| compound | space group | theory | volume per atom [Å3/atom] |
|---|---|---|---|
| Ca3Pt2Ag | P4/mmm, tetragonal | DFT (r2SCAN) | 22.2 |
| SrYCu2 | Amm2, orthorhombic | DFT (r2SCAN) | 25.2 |
| Sr2CoO4 | Cmce, orthorhombic | r²SCAN+U | 13.1 |
| Sr3Pd7Cu2 | R-3m, rhombohedral | DFT (r2SCAN) | 18.8 |
| AgCuF3 | C2/c, monoclinic | DFT (r2SCAN) | 12.5 |
| CoNiIrGa | F-43m, cubic | DFT (r2SCAN) | 12.5 |
| Hf2Ti2Al3 | P6/mmm, hexagonal | DFT (r2SCAN) | 17.6 |
| AuZn3Ga | P21, monoclinic | DFT (r2SCAN) | 16.0 |
| La4C2Se | R-3m, rhombohedral | r²SCAN+rVV10 | 26.5 |
| Y3ZnS | Pnma, orthorhombic | r²SCAN+rVV10 | 24.8 |
| Tl6CdI2Br6 | Fm-3m | r²SCAN+rVV10 | 39.7 |
| Sr11(CN2)2N6 | P42/mnm, tetragonal | DFT (r2SCAN) | 19.9 |